First-principles data

PBE gives HfZrTi2Si8 in Amm2 (+1% biaxial strain in the (001) plane) a density of states within about 0.4 eV of the Fermi level of 0.284 states/eV per atom.

PBEsol gives KCo2In9 in P6/mmm (+3% biaxial strain in (10-10), no Poisson relaxation) a density of states within about 0.4 eV of the Fermi level of 0.383 states/eV per atom, an energy relative to the unstrained cell of 13.62 meV/atom and a mean in-plane stress, positive in tension of 3.294 GPa.